Simulation summary

According to r²SCAN, orthorhombic PdCaKF₆ in Imma, orthorhombic has a mean-field ordering temperature of 162 K, an asymptotic Curie temperature of -168 K, a spin-wave bandwidth of 82 meV, a spin-wave velocity along the fastest direction of 47 km/s and a slowest spin-wave velocity vsw of 1.7 km/s.
According to r²SCAN, tetragonal AgRhSrAs in P4/nmm, tetragonal has a cell volume per atom of 22.4 Å³ per atom.
At the r²SCAN+rVV10 level, hexagonal YRbSe₂ in P6₃/mmc, hexagonal shows an E_hull of 0.0 meV per atom, an atomization energy per atom of 4.69 eV per atom and a density of 4.58 g cm⁻³.
According to r²SCAN, monoclinic Pd₂Ni₂Co₃ in C2/m, monoclinic has an on-site magnetic moment m_Ni of 0.86 Bohr magnetons and an on-site magnetic moment m_Pd of 0.22 Bohr magnetons.
According to r²SCAN, trigonal LuBaIO₆ in P312, trigonal has a density-of-states mass of conduction electrons of 0.60 m₀, an effective conduction band density of states (300 K) of 1.2e+19 cm⁻³, a splitting between the lowest and second-lowest conduction bands of 3.96 eV, a hole mass of 9.1 m₀, a hole DOS effective mass of 16 m₀ and a hole effective density of states (Nv) at 300 K of 1.7e+21 cm⁻³.
At the r²SCAN level, monoclinic Pd₂Ni₂Ti₂ZrAs₄ in Pm, monoclinic shows a number of 4d electrons per palladium atom in filled states of 9.1, a barycentre of the filled part of the Pd 4d band referenced to the Fermi energy of -4.13 eV, a number of 4s electrons per arsenic atom in filled states of 1.6, a barycentre of the filled part of the As 4s band referenced to the Fermi energy of -12.16 eV, a number of 4p electrons per arsenic atom in filled states of 3.8 and a barycentre of the filled part of the As 4p band referenced to the Fermi energy of -4.27 eV.
According to r²SCAN shifted to the HSE06 gap, trigonal FeLiK₂H₆ in P3̄m1, trigonal has a direct-transition absorption onset at α = 1 × 10⁴ cm⁻¹ of 4.31 eV, a calculated absorption edge offset above Eg of 0.81 eV, a direct-transition absorption onset at α = 10 × 10⁴ cm⁻¹ of 6.73 eV, an α_direct at λ = 589 nm of 0.00 per μm and an ideal PCE at 0.5 μm absorber thickness (direct transitions only) of 0.1 %.
At the r²SCAN+rVV10 level, trigonal C₄H₈CdF₄MoN₂O₄ in P3₂21, trigonal shows an elastic stiffness constant C11 of 58.9 GPa, an elastic stiffness constant C12 of 28.3 GPa, an elastic stiffness constant C13 of 16.1 GPa, an elastic stiffness constant C33 of 24.2 GPa, an elastic stiffness constant C44 of 10.1 GPa and an elastic stiffness constant C14 of 0.9 GPa.
According to r²SCAN+rVV10, trigonal In₂NaRbI₈ in P3̄, trigonal has a mean Rb Bader volume of 36.1 Å^3, a mean Na Bader volume of 9.8 Å^3, a mean In Bader volume of 21.7 Å^3 and a mean I Bader volume of 53.3 Å^3.
At the r²SCAN+rVV10 level, rhombohedral AlGeTe in R3̄m, rhombohedral shows a number of 3p electrons per aluminum atom in filled states of 1.8, a number of 4s electrons per germanium atom in filled states of 1.3, a VBM-referenced center of mass of the occupied Ge 4s partial DOS of -8.92 eV, a number of 4p electrons per germanium atom in filled states of 2.8, a VBM-referenced center of mass of the occupied Ge 4p partial DOS of -3.13 eV and a number of 5s electrons per tellurium atom in filled states of 1.7.
According to r²SCAN, Sc3TiNi4 in P4/mmm has an interband imaginary permittivity ε″ at 3 eV of 16 and an interband imaginary permittivity ε″ at 5 eV of 9.7.
At the r²SCAN+rVV10 level, monoclinic C₁₂H₁₇ClFNO in P2₁, monoclinic shows an elastic stiffness constant C46 of 0.9 GPa.